Computed values

We ran r²SCAN on TiSi4C5 [P3m1] and found that its electron effective mass is 0.48 m₀. We ran HSE06 on La2Br4ICl [Amm2] (remark: doubtful: it relaxed to a cell whose proportions differ from the given one's by over 8%) and found that its electron effective mass is 1.31 m₀. We ran WC on TlCu2InCl6 [R-3] and found that its electron effective mass is 0.44 m₀. We ran rVV10 on TeSe3O8 [Pm] (remark: doubtful) and found that its electron effective mass is 1.69 m₀. We ran GGA-PBEsol on barium aluminum niobate (Ba2AlNbO6) [Fm-3m] (remark: doubtful) and found that its electron effective mass is 0.97 m₀. When Na2AcYTeS3 [Pm] is calculated with HSE06, the electron effective mass is 0.55 m₀. When LiTiPtTl [F-43m] is calculated with mBJ, the electron effective mass is 2.68 m₀. When In3GaS4 [Cmcm] is calculated with r²SCAN, the electron effective mass is 0.44 m₀. When GaAlAsSb [P3m1] is calculated with TASK, the electron effective mass is 0.10 m₀. When BaSI [Immm] is calculated with TPSS, the electron effective mass is 0.84 m₀. We ran rVV10 on diindium pentatelluride(I) [Cc] and found that its electron effective mass is 0.15 m₀. When scandium vanadate (ScVO4) [C2/m] is calculated with WC (remark: doubtful), the electron effective mass is 1.58 m₀. We ran HSE06 on LiHg2TlTe2Se2 [C2] and found that its electron effective mass is 0.08 m₀. We ran TM on AcAgOS [P4/nmm] and found that its electron effective mass is 0.26 m₀. When In6AlP7 [R3m] is calculated with GGA-PBEsol, the electron effective mass is 0.07 m₀. We ran GGA-PBEsol on Cs2K2OBr2 [I4/mmm] and found that its electron effective mass is 0.36 m₀. When Lu2PdZnO6 [R-3] is calculated with r²SCAN, the electron effective mass is 2.24 m₀. We ran LDA on Ba3SrZn2P2Sb2 [Pm] (remark: doubtful) and found that its electron effective mass is 0.53 m₀. We ran optB88-vdW on Al4BAs5 [R3m] and found that its electron effective mass is 0.08 m₀. We ran r2SCAN+SOC on RbCu3SSe [P3m1] and found that its electron effective mass is 0.45 m₀. We ran r²SCAN on Ga5P4Sb [I-4m2] and found that its electron effective mass is 0.20 m₀. When Sc2InAl2N5 [C2/m] is calculated with optB88-vdW, the electron effective mass is 0.57 m₀. We ran r2SCAN+rVV10 on YSeI [Pmmn] (remark: doubtful) and found that its electron effective mass is 0.64 m₀. We ran GGA-PBEsol on NaSrSb [F-43m] and found that its electron effective mass is 0.18 m₀. We ran GGA-PBEsol on Cd3ZnTeS3 [Pmm2] and found that its electron effective mass is 0.10 m₀. We ran optB86b-vdW on Rb2ZnGeTe4 [I-42m] and found that its electron effective mass is 0.31 m₀. When Zn5OSe4 [I-4m2] is calculated with LDA, the electron effective mass is 0.08 m₀. We ran rMS-RPBEl on Rb2NaAgTiSe4 [C222] and found that its electron effective mass is 1.51 m₀. When Al3As3Si3SeS2 [P31m] is calculated with r2SCAN+D3(BJ), the electron effective mass is 0.51 m₀. We ran r²SCAN on Sr6SnSiNF [F-43m] (remark: doubtful: the gap is so narrow that the bands may be inverted) and found that its electron effective mass is 0.06 m₀. We ran mTASK on CdBe3Se3Te [R3m] and found that its electron effective mass is 0.28 m₀. When CsCa4P2As [P4/mmm] is calculated with GGA-PBEsol, the electron effective mass is 0.44 m₀.